Simulation summary

Formula & Space group & System & Theory & E_f [eV] \\
\hline
ZnS2 & Pa-3 & neutral zinc vacancy, Zn-rich conditions & DFT-r2SCAN & 2.38 \\
LaNiBN & P4/nmm & neutral N vacancy, N-rich & DFT-r2SCAN & 3.30 \\
Ca2CrN3 & P-1 & neutral chromium vacancy, Cr-rich conditions & DFT-r2SCAN & 5.51 \\
tetragonal perovskite BaTiO3 & - & neutral oxygen vacancy, 1b site (0.5, 0.5, 0.04), under O-rich conditions & DFT-r2SCAN & 5.17 \\
Ni3Sn4 & R-3m & neutral Ni vacancy, site 6c at 0 0 0.1, Ni-rich & DFT-r2SCAN & 1.00 \\
Ti5Ga4 & P63/mcm & neutral titanium vacancy, 6g position, fractional coordinates 0.28, 0, 0.25, Ti-rich chemical potential & DFT-r2SCAN & 1.36 \\
ScAl3 & R-3m & neutral scandium vacancy, lattice site 3a (0 0 0), μ_Sc at the Sc-rich limit & DFT-r2SCAN & 2.25 \\
CdGaSbS & R3m & neutral sulfur vacancy, S-rich conditions & r2SCAN+rVV10 & 3.10 \\
Ca3Ir4Si4 & I-43m & neutral calcium vacancy, Ca-rich conditions & DFT-r2SCAN & 2.68 \\
Ba2CuO2Cl & R-3m & neutral Ba vacancy, Ba-rich & DFT-r2SCAN & 6.82 \\
SrRh6Sn3Sb & P-6m2 & neutral strontium vacancy, Sr-rich conditions & DFT-r2SCAN & 3.16 \\
W5Si3-type V5Si3 & - & neutral silicon vacancy, lattice site 4a (0 0 0.25), μ_Si at the Si-rich limit & DFT-r2SCAN & 3.11 \\
tetragonal WSi2 & - & neutral tungsten vacancy, W-rich conditions & DFT-r2SCAN & 3.15 \\
M'-type GdTaO4 & - & neutral oxygen vacancy, 4g position, fractional coordinates 0.27, 0.44, 0.99, O-rich chemical potential & DFT-r2SCAN & 6.32 \\
C2H10Ce2F10N2 & C2/c & neutral C vacancy, C-rich & r2SCAN+rVV10 & -0.11 \\
gamma-Na2B4O7 & - & neutral oxygen vacancy, O-rich chemical potentials, position 2i, (x, y, z) = (0.17, 0.95, 0.21) & DFT-r2SCAN & 5.82 \\
Y3ScSb2 & Ibam & neutral scandium vacancy, Sc-rich conditions & r2SCAN+rVV10 & 1.14 \\
6H-Ba3YIr2O9 & - & neutral yttrium vacancy, Y-rich conditions & DFT-r2SCAN & 9.38 \\
Mg2CdZnS4 & I-42m & neutral magnesium vacancy, Mg-rich conditions & DFT-r2SCAN & 6.11 \\
Tb5Ru19P12 & P-62m & neutral ruthenium vacancy, lattice site 1a (0 0 0), μ_Ru at the Ru-rich limit & DFT-r2SCAN & 0.28 \\
ScGeTaO6 & P42nm & neutral tantalum vacancy, Ta-rich conditions & DFT-r2SCAN & 16.41 \\
AlVO4 & P-1 & neutral vanadium vacancy, V-rich chemical potentials, position 2i, (x, y, z) = (0.0, 0.5, 0.76) & DFT-r2SCAN & 12.45 \\
Zr5Te4 & I4/m & neutral tellurium vacancy, Te-rich conditions & DFT-r2SCAN & 4.14 \\
garnet-type Ca3Sc2Ge3O12 & - & neutral calcium vacancy, Ca-rich conditions & DFT-r2SCAN & 11.09 \\
spinel ZnCr2Se4 & - & neutral zinc vacancy, Zn-rich conditions & DFT-r2SCAN & 2.44 \\
Hf4Al3 & P6/mmm & neutral Hf vacancy, site 2e at 0 0 0.24, Hf-rich & DFT-r2SCAN & 2.83 \\
Cr3PdN & P-4m2 & neutral N vacancy, N-rich & DFT-r2SCAN & 2.61 \\
InOF & Fddd & neutral fluorine vacancy, F-rich conditions & DFT-r2SCAN & 4.11 \\
AgZnAsS3 & Cc & neutral S vacancy, site 4a at 0.38 0.37 0.15, S-rich & DFT-r2SCAN & 1.85 \\
HfRhPdAu & Pmmm & neutral palladium vacancy, Pd-rich conditions & DFT-r2SCAN & 2.11 \\
delafossite LaCuO2 & - & neutral oxygen vacancy, O-rich conditions & DFT-r2SCAN & 5.39 \\
La4MnOSe6 & P63mc & neutral Mn vacancy, Mn-rich & DFT-r2SCAN & 2.42 \\